{"compound": "Ce3Pt3Sb4", "space_group": "I-43d", "method": "r2SCAN+rVV10", "bulk modulus [GPa]": 109}
{"compound": "Cu2CdSnTe2Se2", "space_group": "C2, No. 5", "method": "HSE06", "calculated least direct gap [eV]": 0.73, "calculated band gap with spin-orbit coupling [eV]": 0.59, "density [g/cm³]": 5.81, "energy above competing phases [meV/atom]": 10}